DFT-PBEsol predicts that a (001)-oriented surface of TaB (tantalum monoboride) [Fm-3m, No. 225] (4.6 Å film) (remark: doubtful: it includes the strain energy of another functional's geometry) has a surface energy of 2.66 J/m2.